According to ωB97M-V//r2SCAN+rVV10, the reaction O-H* + Ru(tmm)(CO)3 → O-Ru(CO)3(tmm·H)* (Ru(tmm)(CO)3 = tricarbonyl(trimethylenemethane)ruthenium) at a full inhibitor layer of butanethiol (bound by BuSH + OH* → C4H9S* + H2O; 3.0 per nm²) on hydroxylated monoclinic ZrO2 (-111) surface with a bridging OH density of 4.5 nm⁻² (surface cell area 1.33 nm²) (remark: not checked against measurements; other bonds change too) has a reaction energy (from the separated reactants to the adsorbed products) of 0.06 eV.
According to r2SCAN+rVV10, aniline adsorbed on Ge(100)-(2×1), with one Cl on each dimer atom (non-dissociative adsorption, θ = 0.78 nm⁻²) (remark: not checked against measurements) has an adsorption energy (negative if bound) of -0.42 eV.
At the ωB97M(2)//PBE0-D3(BJ) level, the gas-phase reaction SbMe2(NH2) → SbMe2 + NH2 (remark: not checked against measurements) shows a bond dissociation enthalpy at 298 K of 282.4 kJ/mol.
At the rev-vdW-DF2 level, RuO2 adsorbed on Ru(0001) already carrying 3.9 C adatoms per square nanometre (supercell area of 1.02 nm²) (remark: this method missed its lab check on clean surfaces; the search may have missed a lower arrangement of the layer) shows an adsorption energy (negative if bound) of -4.67 eV and a change in adsorption energy from the clean surface (positive if weaker) of 0.36 eV.